inverse perovskite InNSm3 / r2SCAN / energy above hull: 0.0 meV/atom